DFT results

Sr₂Au₂InAg in P1, no. 1 by DFT (LDA) (remark: doubtful: it includes the strain energy of another functional's geometry) -> energy relative to the composition-weighted average of SrAuAg and SrAuIn in their C2/m forms 13.69 meV/atom